Calculated properties

1. YInP2O8 in I-4m2, tetragonal: r²SCAN bulk/shear modulus ratio 2.33, longitudinal wave speed cL 7.10 km/s, transverse wave speed cT 3.71 km/s, average acoustic velocity 4.15 km/s, Debye temperature TD 547 K, glass limit of κ_lat 1.6 W/(m·K)